Simulation summary

With r2SCAN+rVV10 with HSE06 band edges, we obtain for Dy on Al's site in Al2Se3 (Cc) (site 4a at 0.03 0.25 0.5, in the growth that favours it most) a formation energy with Fermi level at valence band top (charge -4) of 13.97 eV.
Calculations on the Asᵢ defect in Ca₂MgAs₂ (#36) with r2SCAN+rVV10 with HSE06 band edges (remark: further charges may be stable) yield a zero phonon line (electron capture at charge +1) of 1.07 eV, a relaxation energy (electron capture at charge +1) of 0.55 eV, an emission peak if radiative (electron capture at charge +1) of 0.53 eV and an emission width at 300 K (electron capture at charge +1) of 0.41 eV.
Calculations on a random alloy of Ni₀.₂₅Mg₀.₇₅S (#225) with DFT-r2SCAN yield a mean sizes of spin moments in atomic spheres (Ni) of 1.46 μB.
With DFT-r2SCAN, we obtain for the v_{O}⁰ defect in X2 phase yttrium orthosilicate (Wyckoff position 8f (0.2, 0.15, 0.68), in the O-rich limit) a formation energy of 6.22 eV.
Calculations on the (101) surface of ScPtGe (Pnma) (ending in Sc2PtGe over Pt) with DFT-r2SCAN yield an outer atoms move out from slab middle (Pt) of -0.38 Å and an outer atoms move out from slab middle (Ge) of 0.02 Å.
Calculations on TiNbTe₄ (#10) with r2SCAN+rVV10 yield an exfoliation energy of 21.7 meV/Å², an exfoliation energy of 87 meV/atom, an exfoliation energy from a better stacking of 23.7 meV/Å², a layer states at Fermi level of 0.56 per eV per atom and a layer work function of 4.75 eV.
Calculations on the Li_{Ca} defect in Ca₅SeS₄ (#12) (4i site at (0.4, 0, 0.6), under the growth conditions most favorable for the defect) with r2SCAN with HSE06 band edges (remark: further charges may be stable) yield a formation energy with Fermi level at valence band top (charge +1) of 1.77 eV, a formation energy with Fermi level at valence band top (charge 0) of 1.21 eV and a formation energy with Fermi level at valence band top (charge -1) of 1.78 eV.
With r2SCAN with HSE06 band edges, we obtain for the Co_{Rh} defect in RhSbS₃ (#62) a transition level above valence band (0/-1) of 1.00 eV and a transition level below conduction band (0/-1) of 0.25 eV.
Calculations on a dilute Cu solute in ScSbSe (#129) with DFT-r2SCAN (remark: it replaces Sc; with a chemical potential of -2.24 eV for the replaced atom) yield a heat of solution from its element of 0.52 eV.
Calculations on SrNi₂P₄ (0 0 1) (#70) (Sr termination above 2 P) with DFT-r2SCAN yield a work function of 2.17 eV.
Calculations on Bi and Cu on each other's sites in kusachiite (copper bismuth oxide) (charge: 0) with DFT-r2SCAN yield an energy to exchange two nearby atoms of 2.65 eV.
Calculations on the As_{Ge} defect in Rb₃AuGe₄ (#59) (Wyckoff 4f, x = 0.55, y = 0.25, z = 0.56, most favourable chemical potentials for this defect) with r2SCAN with HSE06 band edges (remark: further charges may be stable) yield a formation energy with Fermi level in mid gap of 0.40 eV.
Calculations on the Li_{Sr} defect in Sr₂InTaO₆ (#12) (optimal growth conditions for forming the defect) with r2SCAN with HSE06 band edges yield a formation energy with Fermi level in mid gap of 0.50 eV.
With RPA+ on HSE06's orbitals, we obtain for Inᵢ diffusion in zincblende boron nitride (+3 charge state) (remark: In r2SCAN a form with the displaced host atom further from the guest, or the host further rearranged, lies up to 0.3 eV below the lowest compact form; this method missed its lab check) a migration barrier (in all three dimensions) of 4.90 eV.
With r2SCAN+rVV10, we obtain for Ni₂PtSe₆ (#12) a layer electron affinity of 4.93 eV, a layer thickness between outermost nuclei of 2.67 Å, a layer spacing in the crystal of 5.03 Å and a shortest contact between layers of 3.27 Å.
With DFT-r2SCAN, we obtain for a dilute Cu solute in Co₂MnAl (#225) (remark: it replaces Co; with a chemical potential of -0.07 eV for the replaced atom) a heat of solution from its element of -0.17 eV.
With r2SCAN+U, we obtain for the (310) surface of Mg3NiO4 (Pm-3m) (ending in half a plane of Mg2O2 over MgO (out of MgNiO2) and Mg2O2, from the bulk band edges) an ionization potential of 5.18 eV.
With DFT-r2SCAN, we obtain for the v_{Ti}⁰ defect in HfTi₅N₅ (#12) (2c position, (x, y, z) = (0, 0, 0.5), titanium-rich environment) a formation energy of 2.51 eV.
With DFT-HSE06, we obtain for Ga on Hf's site next to Ta on Hf's site in HfZrO4 (Pc) (an ordered alloy) (remark: some electrons of Ga_Hf–Ta_Hf(-4) may be the host's own; the host may rearrange around Ga_Hf–Ta_Hf(-4)) a metastable transition level above valence band (-3/-4) of 5.27 eV and a metastable transition level below conduction band (-3/-4) of 0.31 eV.
Calculations on Y₃Ir₂Ge₃ (1 0 0) (#63) (Y₃Ir₂Ge₃ termination above Y₃Ir₂Ge₃) with DFT-r2SCAN yield an outer atoms move out from slab middle (Ir) of -0.05 Å.
With DFT-HSE06, we obtain for a nearest-neighbor B_{Si}–Oᵢ pair in beta-silicon nitride (remark: B_Si–O_i can rearrange into a lower defect) a metastable transition level above valence band (-1/-2) of 3.87 eV and a metastable transition level below conduction band (-1/-2) of 1.91 eV.
With DFT-r2SCAN, we obtain for a dilute Al solute in L12 Mn₃Ge (remark: it replaces Ge; with a chemical potential of -0.48 eV for the replaced atom) a heat of solution from its element of -0.55 eV.
With r2SCAN with HSE06 band edges, we obtain for the Cl_{S} defect in corundum-type indium sulfide (optimal growth conditions for forming the defect) (remark: further charges may be stable) a formation energy with Fermi level at valence band top (charge +1) of -1.37 eV and a formation energy with Fermi level at valence band top (charge 0) of 0.02 eV.
With DFT-HSE06, we obtain for α-alumina (011̄2) (#167) (O termination above Al, from the bulk band edges) an ionization potential of 8.00 eV.
With DFT-r2SCAN, we obtain for MgNb₂O₄ (0 1 1) (#57) (2 O termination above MgNb, from the bulk band edges) an electron affinity of 3.03 eV.
With DFT-r2SCAN, we obtain for the (130) surface of LiInW2O8 (C2/c) (ending in O (out of LiO) over half a plane of O, half a plane of In2W2O2, O, half a plane of O, O, O, Li (out of LiO) and WO) an outer atoms move out from slab middle (O) of 0.03 Å.
Calculations on B vacancy in ZnTi(BO3)2 (P21/c) (in the growth that favours it most) with r2SCAN with HSE06 band edges yield a formation energy with Fermi level at valence band top (charge +3) of 0.38 eV, a formation energy with Fermi level at valence band top (charge +2) of 0.65 eV, a formation energy with Fermi level at valence band top (charge +1) of 2.01 eV, a formation energy with Fermi level at valence band top (charge 0) of 3.57 eV, a formation energy with Fermi level at valence band top (charge -1) of 5.55 eV and a formation energy with Fermi level at valence band top (charge -2) of 7.90 eV.
Calculations on a nearest-neighbor Zr_{Y}–v_{O} pair in cubic yttrium oxide with DFT-r2SCAN (remark: at or just beyond a band edge in HSE06) yield a transition level above valence band (-2/-3) of 5.10 eV.
Calculations on B32 LiZn (1 1 1) (Li termination above Zn) with DFT-r2SCAN yield an outer atoms move out from slab middle (Li) of 0.09 Å.
Calculations on the v_{Ba}⁰ defect in BaIn₂(P₂O₇)₂ (#15) (Ba-rich growth conditions) with DFT-r2SCAN yield a unrelaxed formation energy of 12.17 eV and a change of net moment of 2 μB.
With r2SCAN+rVV10 with HSE06 band edges, we obtain for the F_{O} defect in K₅AgO₂S (#123) (optimal growth conditions for forming the defect) a formation energy with Fermi level in mid gap of 1.53 eV.
With r2SCAN with HSE06 band edges, we obtain for the Ga_{Ti} defect in Ga₄TiO₈ (#12) a zero phonon line (electron capture at charge 0) of 3.04 eV, a relaxation energy (electron capture at charge 0) of 1.15 eV, a mean phonon energy (electron capture at charge 0) of 54 meV, a lower bound on the Huang Rhys factor (electron capture at charge 0) of 21.2, a classical barrier to nonradiative capture (electron capture at charge 0) of 0.77 eV and an emission peak if radiative (electron capture at charge 0) of 1.89 eV.